First-principles data

monoclinic ZrO2 in P21/c, Al on Zr's site next to Ta on Zr's site, charge +1, spin 1/2, about C1 symmetry, nucleus: Zr with 7 O at 2.04 to 2.31 Å, 2.31 Å from the atom with the most spin | r2SCAN on HSE06 geometries (remark: a lower, rearranged state exists) | quadrupolar coupling constant of ⁹¹Zr: -35.4 MHz | spin-up minus spin-down electron count in the atom's Voronoi cell: -0.013 electrons